First-principles data

r2SCAN predicts that an O vacancy with added 2 F near the interface of HfO2/SiO2 on Si0.75Ge0.25(001) strained to Si (0.1 Å from SiO2/Si0.75Ge0.25 interface 1 on the upper (001) face of Si0.75Ge0.25, within the amorphous SiO2) (remark: one site in one model; not checked against measurements) has a binding energy (positive if bound) relative to 2 separate atoms of interstitial F 6.5 Å into the Si0.75Ge0.25 (Fermi level at the VBM of Si0.75Ge0.25) of 3.64 eV, a binding energy (positive if bound) relative to 2 separate atoms of interstitial F 6.5 Å into the Si0.75Ge0.25 (Fermi level at mid-gap of Si0.75Ge0.25) of 4.21 eV and a binding energy (positive if bound) relative to 2 separate atoms of interstitial F 6.5 Å into the Si0.75Ge0.25 (Fermi level at the CBM of Si0.75Ge0.25) of 4.09 eV.